Calculated properties

- ferroelectric orthorhombic HfO2, nitrogen–silicon defect pair (N_O–Si_Hf), charge 0, spin 1/2, on the O site with 3 Hf at a mean 2.10 Å, about C1 symmetry, nucleus: O with 3 Hf at 2.01 to 2.16 Å, 2.88 Å from the atom with the most spin: DD-PBE0 on HSE06 geometries (remark: this charge is never the stable one; the electron may be partly the host's own) isotropic ¹⁷O hyperfine coupling a -5.82 MHz, axial ¹⁷O hyperfine coupling b (A∥ = a + 2b) -2.88 MHz, quadrupole coupling eQVzz/h of ¹⁷O 1.91 MHz, net spin on the atom (in its Voronoi cell) 0.015 electrons